- adsorbed SiCl$_{2}$ on an unsupported MoS$_{2}$ monolayer, molecular adsorption, coverage 0.72 nm⁻²: r2SCAN+rVV10 shortest Si_ads–S_surf bond distance 2.65 Å, largest change in d(Si–Cl) from the free to the adsorbed molecule 0.023 Å